First-principles data

With transition-state theory on r²SCAN+rVV10, we obtain for AlCl3 adsorbed on a full inhibitor layer of (dimethylamino)trimethylsilane (bound by SiMe3(NMe2) + H* → SiC3H9* + C2H7N; 2.8 per nm²) on amorphous SiO2 with 4.1 OH per nm² (1.45 nm² cell) (remark: not checked against measurements; one patch of a glass that a learned potential made; the slab has a lower form; with estimated vibrations) an Arrhenius desorption activation energy of the intact molecule at 250 °C of 0.81 eV, a log10 of the frequency factor for molecular desorption in s⁻¹ at 250 °C of 17.5, a lg(k$_{des}$/s⁻¹), molecular desorption, T = 150 °C of 7.8, a lg(k$_{des}$/s⁻¹), molecular desorption, T = 250 °C of 9.7 and a lg(k$_{des}$/s⁻¹), molecular desorption, T = 350 °C of 10.9.
With transition-state theory on rev-vdW-DF2//r²SCAN+rVV10, we obtain for tris(dimethylamino)silane adsorbed on a full inhibitor layer of aniline (bound by aniline → C6H6N* + ½ H2; 1.9 per nm²) on bare Ru(0001) (1.57 nm² cell) (remark: not checked against measurements; with estimated vibrations) an Arrhenius desorption activation energy of the intact molecule at 250 °C of 0.68 eV, a lg(k$_{des}$/s⁻¹), molecular desorption, T = 150 °C of 10.2, a lg(k$_{des}$/s⁻¹), molecular desorption, T = 250 °C of 11.8 and a lg(k$_{des}$/s⁻¹), molecular desorption, T = 350 °C of 12.8.